According to ωB97M-V//r²SCAN+rVV10, CF3I adsorbate on the (101) surface of α-cristobalite SiO2 with a single silanol coverage of 4.9 per nm² (adsorbed without dissociation, 0.61/nm²) (remark: the same calculation in r2SCAN+rVV10 missed its lab check) has an adsorption energy (negative if bound) of -0.41 eV.

According to HISS, a water interstitial (H2O or 2 OH) in a-InGaZnO4 (low density, 5.24 g cm⁻³) (at a site beside a void where it rests at charge 0 as two hydroxyls, with O bonded to Ga at 1.97 Å, Zn at 2.06 Å, In at 2.42 Å, and O bonded to Ga at 1.96 Å, Ga at 1.98 Å, Fermi level at the conduction band minimum, against water vapour) (remark: a learned potential made the glass; not checked against measurements, and a related check on crystals missed; without dispersion; one site in one model) has a formation energy (charge 0) of -1.35 eV.

At the PBEsol on HSE06 geometries level, a vacancy of Hf in monoclinic HfO2 (space group P21/c) (charge -1, spin 1/2, about C1 symmetry, nucleus: O with 2 Hf at 1.91 to 1.96 Å, 2.55 Å from the atom with the most spin) (remark: the state is in doubt) shows an isotropic ¹⁷O hyperfine coupling a of -6.21 MHz, an axial ¹⁷O hyperfine coupling b (A∥ = a + 2b) of -6.72 MHz, a quadrupole coupling eQVzz/h of ¹⁷O of 1.06 MHz and a net spin on the atom (in its Voronoi cell) of 0.042 electrons.

At the rev-vdW-DF2 level, cyclo-C(CC)CCCHCHCH adsorbed on Ru(10-15) (remark: this method missed its lab check) shows a formation energy (against CH4(g) and H2(g)) of 7.70 eV.